Computed values

## bixbyite In₂O₃, beryllium-on-indium substitution (Be_{In}), charge 0, spin 1/2, on the In site with 6 O at a mean 2.19 Å, about C1 symmetry, nucleus: In with 6 O at 2.14 to 2.28 Å, 2.25 Å from the atom with the most spin
PBEsol on HSE06 geometries results
remark: a lower, rearranged state exists; the isotropic part lacks core polarization
isotropic ¹¹⁵In hyperfine coupling a: -75.1 MHz
axial ¹¹⁵In hyperfine coupling b (A∥ = a + 2b): -1.58 MHz

## zinc-blende InP (F-43m), Ga on P's site, charge -1, spin 1/2, about C1 symmetry, nucleus: In with 1 Ga at 2.53 Å and 3 P at 2.57 to 2.61 Å, 2.53 Å from the atom with the most spin
PBEsol on HSE06 geometries results
remark: the isotropic part lacks core polarization
isotropic ¹¹⁵In hyperfine coupling a: 60.9 MHz
axial ¹¹⁵In hyperfine coupling b (A∥ = a + 2b): 11.4 MHz

## InGaZnO4 (P2/m), W on In's site, Ga and Zn ordered in rows, charge +1, spin 1, on the In site with 6 O at a mean 2.19 Å, about C2h symmetry, nucleus: In with 6 O at 2.14 to 2.24 Å, 3.33 Å from the atom with the most spin, mean of 4 alike
r²SCAN on HSE06 geometries results
remark: sensitive to the k-mesh; the isotropic part lacks core polarization
isotropic ¹¹⁵In hyperfine coupling a: 306 MHz
axial ¹¹⁵In hyperfine coupling b (A∥ = a + 2b): 2.58 MHz